## V_O–2H complex near the interface of a-HfO<sub>2</sub> on a-SiO<sub>2</sub>, 5.5 Å from interface 1 on the amorphous SiO<sub>2</sub> side
TASK results
remark: one site in one model; shallow levels aren't counted; the passivant doesn't stay bonded at the defect; its depth differs with its charge
equilibrium trap charge state with E<sub>F</sub> at E<sub>v</sub> of a-HfO<sub>2</sub>: 4 e
equilibrium defect charge in the n-type limit, E<sub>F</sub> = E<sub>C</sub> of amorphous HfO<sub>2</sub>: 0.00 e

## a-HfO<sub>2</sub>/a-Al<sub>2</sub>O<sub>3</sub> interface with a nearby oxygen vacancy, 1.9 Å from interface 1 on the amorphous HfO<sub>2</sub> side
TASK results
remark: one site in one model; shallow levels aren't counted; the defect moves or rebonds away from this site; a lower structure may be missing
equilibrium trap charge state with E<sub>F</sub> at E<sub>v</sub> of a-HfO<sub>2</sub>: 2 e
equilibrium defect charge in the n-type limit, E<sub>F</sub> = E<sub>C</sub> of amorphous HfO<sub>2</sub>: -2 e